DFT results

## orthorhombic MoSi4V (No. 67)
PET-OMat-S (machine-learned potential) results
volume: 13 Å³/atom

## orthorhombic CoPdPt7 (No. 42)
EAM (force field) results
volume: 15 Å³/atom

## orthorhombic Ce2CuMg4Pt (No. 38)
PET-OMat-S (machine-learned potential) results
volume: 23 Å³/atom

## orthorhombic Bi3Hf4Sb5 (No. 42)
r2SCAN+SOC results
volume: 25 Å³/atom